crystal & symmetry & system & method & remark & result \\
\hline
TiTaSn & #139 & - & r2SCAN & - & cell volume per atom 19 Å³ per atom \\
YPdGa$_2$ & #63 & (010)-oriented surface, 15.0 Å film & vdW-DF2 & - & electron work function 3.2 eV \\
RhPt2Zn4 & I4/mmm & Al substituting for Zn, 6.25% Al & r2SCAN & - & electronic density of states near the Fermi level (within about 0.4 eV) 0.278 states/eV per atom \\
VSn & #139 & - & PBEsol & - & cell volume per atom 19 Å³ per atom \\
SrPbSe$_2$ & #166 & (11$\bar{2}$0)-oriented surface, 4.4 Å film & HSE06 & - & surface energy σ 0.4 J/m2 \\
1T-hafnium diselenide & - & ultrathin sheet, 1 layer & PBE0@PBE & - & ionization potential (IP) 6.4 eV \\
TiMnFe$_4$ & #216 & point defect Sc$_\text{Ti}$, 1 in 4 & r2SCAN+rVV10 & doubtful & electronic density of states near the Fermi level (within about 0.4 eV) 0.769 states/eV per atom; spin polarization near E$_F$ -10.16 %; total spin magnetic moment of the cell 44.78 μB; max. atomic spin moment m$_s$ 3.621 μB \\
V$_8$Ni & #139 & (100)-oriented surface, 8.7 Å film & PBEsol & - & avg. NN distance r$_{NN}$ 2.402 Å; vertical distance between the film's topmost and bottommost nuclei 7.129 Å; separation of the closest pair of atoms 2.155 Å \\
CoPt$_9$Pd$_2$ & #123 & - & r2SCAN+rVV10 & not the ground state & electronic density of states near the Fermi level (within about 0.4 eV) 1.205 states/eV per atom; spin polarization near E$_F$ -10.02 %; max. atomic spin moment m$_s$ 2.330 μB \\
Ag2S3 & Fdd2 & (100) surface, 12.0 Å film & HISS & - & ionization potential (IP) 6.4 eV \\
MgCd$_2$ZnO$_4$ & #12 & (010)-oriented surface, 7.9 Å film & r2SCAN+rVV10 & - & ionization potential (IP) 4.8 eV \\
WMoRu6 & P-3m1 & (10-11) surface, 8.3 Å film & r2SCAN+SOC & - & electron work function 4.8 eV \\
YRuSb2 & P4/nmm & (100) surface, 13.0 Å film & SOGGA & doubtful: it includes the strain energy of another functional's geometry & surface energy σ 1.3 J/m2 \\
Ca$_2$MnO$_4$ (dicalcium manganate) & #55 & (010)-oriented surface, 13.9 Å film & PBEsol+U & - & total magnetic moment per atom 0.4 Bohr magnetons per atom \\
Ti$_2$CoCu & #225 & point defect Cd$_\text{Cu}$, 1 in 8 & r2SCAN & - & unit-cell parameter a 6.042 Å; mean distance between the dopant and its 8 nearest neighbours 2.720 Å; ΔV/V (per-atom volumes) 2.000 % \\
Zr$_5$Te$_4$ & #87 & point defect Ru$_\text{Zr}$ (12-fold site), 1 in 15 & r2SCAN & - & electronic density of states near the Fermi level (within about 0.4 eV) 0.607 states/eV per atom \\